According to HSE, Sc2InAlN4 [Cmmm] (-3% biaxial strain in the (100) plane) has a theoretical bandgap of 1.83 eV. At the PET-OMat-S (machine-learned potential) level, SrZrAu2 [P4/mmm] (on the lattice of SrZrPd2) shows a softest optical mode frequency at q = 0 (negative if unstable) of 66.07 1/cm. At the r²SCAN level, Ag2CdSiSeTe3 [Cm] shows a softest optical mode frequency at q = 0 (negative if unstable) of 27.72 1/cm. At the HSE level, Ni2Al [Cmc21] shows a theoretical bandgap of 0.00 eV.